Simulation summary

When S_Sn in BaSnS₃ in Pnma, no. 62 (growth conditions most conducive to defect formation) is calculated with r2SCAN+rVV10 with HSE06 band edges (remark: further charges may be stable), the formation energy with Fermi level at valence band top (charge 0) is 1.49 eV.

We ran r2SCAN with HSE06 band edges on P_Si in orthorhombic BeSiN₂ in Pna2₁, no. 33 (growth conditions most conducive to defect formation) (remark: further charges may be stable) and found that its formation energy with Fermi level at valence band top (charge +1) is -2.91 eV, its formation energy with Fermi level at valence band top (charge -1) is 7.96 eV, its formation energy with Fermi level at valence band top (charge -2) is 14.39 eV and its formation energy with Fermi level at valence band top (charge -3) is 20.45 eV.

We ran r2SCAN with HSE06 band edges on La_Ca in CaHfS₃ in Pnma, no. 62 (growth conditions most conducive to defect formation) and found that its formation energy with Fermi level at valence band top (charge +1) is -2.17 eV and its formation energy with Fermi level at valence band top (charge 0) is 0.17 eV.

When Cl on O's site in MgGeO3 in Pbca (site 8c at 0.03 0.69 0.49, in the growth that favours it most) is calculated with r2SCAN with HSE06 band edges, the formation energy with Fermi level at valence band top (charge +1) is -1.62 eV and the formation energy with Fermi level at valence band top (charge -1) is 6.39 eV.

We ran r2SCAN+rVV10 with HSE06 band edges on N_Te in BaCuScTe₂Se in Cmcm, no. 63 (growth conditions most conducive to defect formation) and found that its formation energy with Fermi level at valence band top (charge 0) is 2.72 eV and its formation energy with Fermi level at valence band top (charge -1) is 2.74 eV.

When O_N in ordered In₀.₂₅Ga₀.₇₅N in Cm, no. 8 (2a position, fractional coordinates 0.43, 0, 0.74, equilibrated with the crystal's decomposition phases) is calculated with r2SCAN with HSE06 band edges, the formation energy with Fermi level at valence band top (charge +1) is -1.42 eV and the formation energy with Fermi level at valence band top (charge 0) is 0.74 eV.

We ran r2SCAN with HSE06 band edges on Si vacancy in FeSi-type RuSi in P213 (in the growth that favours it most) (remark: further charges may be stable) and found that its formation energy with Fermi level at valence band top (charge -1) is 2.04 eV, its formation energy with Fermi level at valence band top (charge -2) is 2.56 eV, its formation energy with Fermi level at valence band top (charge -3) is 3.03 eV and its formation energy with Fermi level at valence band top (charge -4) is 4.00 eV.

We ran r2SCAN with HSE06 band edges on a vanadium dopant on a Cu site in SrCuInS₃ in P2₁/m, no. 11 (growth conditions most conducive to defect formation) and found that its formation energy with Fermi level at valence band top (charge +4) is 0.59 eV, its formation energy with Fermi level at valence band top (charge +3) is 0.20 eV, its formation energy with Fermi level at valence band top (charge +2) is 0.04 eV, its formation energy with Fermi level at valence band top (charge +1) is 0.96 eV, its formation energy with Fermi level at valence band top (charge 0) is 2.23 eV and its formation energy with Fermi level at valence band top (charge -1) is 3.69 eV.